r²SCAN+U run on 2H delafossite copper aluminum oxide finished: average linear thermal expansivity at T = 300 K from a full QHA calculation with r2SCAN+U = 6.5 ppm/°C, fraction of the positive contribution to thermal expansion canceled by modes with negative Grüneisen parameters at 300 K (r2SCAN+U) = 3 %, minimum directional thermal expansion coefficient at 300 K (r2SCAN+U) = 2.2 ppm/°C, r2SCAN+U maximum principal thermal expansivity at 300 K = 8.4 ppm/°C [experimental value: CuAlO2 (delafossite, R-3m): linear thermal expansion coefficient = 11 10⁻⁶/K (along a)]
r²SCAN+U run on hexagonal TiLaSbO6 [P6_322, No. 182] finished: average linear thermal expansivity at T = 300 K from a full QHA calculation with r2SCAN+U = 4.6 ppm/°C, fraction of the positive contribution to thermal expansion canceled by modes with negative Grüneisen parameters at 300 K (r2SCAN+U) = 5 %, κL/CLTE ratio at T = 300 K calculated with r2SCAN+U = 1.55 MW/m
r²SCAN+U run on monoclinic VLi2O3 [C2/m, No. 12] finished: average linear thermal expansivity at T = 300 K from a full QHA calculation with r2SCAN+U = 20.7 ppm/°C, fraction of the positive contribution to thermal expansion canceled by modes with negative Grüneisen parameters at 300 K (r2SCAN+U) = 0.00 %, mismatch between 17 × 10⁻⁶/K and the mean linear thermal expansion at 300 K by r2SCAN+U = 1.7 10⁻⁶/K